First-principles data

Ni$_3$Sn$_4$ [C2/m, monoclinic]
functional: DFT-r2SCAN
remark: not checked against measurements
(ρλ)_xx along a, constant mean free path: 20.5 ×10⁻¹⁶ Ω m²
product of resistivity and mean free path along the b axis, (ρλ)_yy, constant-λ model: 10.4 ×10⁻¹⁶ Ω m²
zz component of the ρλ product, constant mean free path approximation: 17.1 ×10⁻¹⁶ Ω m²
off-diagonal xz component of the product of resistivity and mean free path, constant-λ model: 4.87 ×10⁻¹⁶ Ω m²
ρλ averaged over directions at constant λ: 14.2 ×10⁻¹⁶ Ω m²

Nb5B6 [Cmmm], with the a axis shorter than b
functional: DFT-r2SCAN
remark: not checked against measurements
product of bulk resistivity and electron mean free path for current along a, with constant mean free path: 11.6 ×10⁻¹⁶ Ω m²
ρλ along the b axis at constant λ: 12.4 ×10⁻¹⁶ Ω m²
resistivity–mean free path product for transport along c, constant-λ approximation: 13.9 ×10⁻¹⁶ Ω m²
ρλ averaged over directions at constant λ: 12.6 ×10⁻¹⁶ Ω m²

Ti2Ni-type Mg$_2$Pd, structure optimized with r2SCAN
functional: DFT-HSE06
product of bulk resistivity and electron mean free path, ρ₀λ, for constant mean free path: 16.7 ×10⁻¹⁶ Ω m²